DFT results

Within MACE-MPA-0 (machine-learned potential), O<sub>6</sub>PbSc<sub>2</sub>Sn (space group R3, no. 146) is found to have an enthalpy of formation of -2.6 eV/atom.

Within r2SCAN meta-GGA, Mg<sub>2</sub>Pb<sub>3</sub>Se<sub>2</sub>Te<sub>3</sub> (space group Imm2, no. 44) is found to have an enthalpy of formation of -0.8 eV/atom.

BBiS<sub>4</sub>Sr (space group C2/m, no. 12) was studied in PET-OMAD-S (machine-learned potential), where its enthalpy of formation equals -0.9 eV/atom.

AlCaHfIr<sub>2</sub> (space group I-4m2, no. 119) was studied in DFT (PBEsol), where its enthalpy of formation equals -0.7 eV/atom.

Within PET-MAD-S 1.6 (machine-learned potential), ordered GeS<sub>1.5</sub>Se<sub>0.5</sub> (space group Pm, no. 6) (remark: doubtful: it includes the strain energy of another functional's geometry) is found to have an enthalpy of formation of -0.3 eV/atom.

Within MS2, Li2AuH5 (space group I4mm) is found to have an enthalpy of formation of -0.1 eV/atom.

TiRh4Zn2Ge (space group P4/mmm) was studied in MS-PBEl (remark: doubtful: it includes the strain energy of another functional's geometry), where its enthalpy of formation equals -0.7 eV/atom.

Ag<sub>3</sub>AuIn<sub>2</sub> (space group Amm2, no. 38) was studied in DFT-LDA (remark: doubtful: it includes the strain energy of another functional's geometry), where its enthalpy of formation equals -0.1 eV/atom.

AlB<sub>2</sub>Ga<sub>2</sub>N<sub>5</sub> (space group Imm2, no. 44) was studied in rVV10, where its enthalpy of formation equals -0.7 eV/atom.

Within r2SCAN+D4, Al<sub>2</sub>Bi<sub>4</sub>Ga<sub>3</sub>Sb (space group P1, no. 1) is found to have an enthalpy of formation of 0.0 eV/atom.

chalcopyrite As<sub>2</sub>SiZn was studied in HSE06 hybrid DFT, where its enthalpy of formation equals -0.3 eV/atom. Experimentally, it has a formation enthalpy of -92.9 kJ/mol.

As<sub>2</sub>CsV (space group Fd-3m, no. 227) was studied in r2SCAN+D3(BJ)-ATM+SOC, where its enthalpy of formation equals -0.4 eV/atom.